r2SCAN+rVV10 predicts that Na(100) grown on NaI(100) (remark: this method failed a lab check: work of separation) has a separation work of 0.142 J/m^2. r2SCAN+rVV10 gives Fm-3m PbSe(100) on P-421m BaS3(001) a separation work of 0.285 J/m^2, a d_min (film–substrate) of 3.17 Å and an interface dipole barrier of -0.0677 eV. In experiments on Pt on Ge, the Schottky barrier for electrons is 0.57 eV (n-type, ideality factor 1.08, I-V). r2SCAN+rVV10 with HSE06 band edges gives Fm-3m Pt(110) on Fd-3m Ge(110), fit 2 (remark: this method failed a lab check: a barrier's change between two metals on one substrate) a Schottky barrier to the conduction band of 0.563 eV and a Schottky barrier to the valence band of 0.108 eV. r2SCAN+rVV10 gives BaF2(110) grown on SrTa2O6(001) a separation work of 0.855 J/m^2, a d_min (film–substrate) of 2.15 Å and an interface dipole barrier of -1.66 eV. r2SCAN+rVV10 gives Pt(110) grown on Pr2O2Te(103) (remark: this method failed a lab check: work of separation) a separation work of 2.06 J/m^2. r2SCAN+rVV10 with HSE06 band edges gives a film of Cu3Sn(100) on rhombohedral LaAlO3(0001) (remark: this method failed a lab check: a barrier's change between two metals on one substrate) a Schottky barrier to the conduction band of 1.27 eV and a Schottky barrier to the valence band of 3.98 eV. r2SCAN+rVV10 gives KF(100) grown on CaGa4O7(110) a separation work of 0.925 J/m^2, a d_min (film–substrate) of 1.87 Å and an interface dipole barrier of -2.49 eV. a dielectric-dependent hybrid+SOC gives the junction between β-Al0.5In0.5GaO3 and β-Al1.5In0.25Ga0.25O3, pseudomorphic on β-Ga2O3(001) (remark: this method failed a lab check: barrier for holes) a valence band lineup (β-Al0.5In0.5GaO3 measured from β-Al1.5In0.25Ga0.25O3) of 0.496 eV.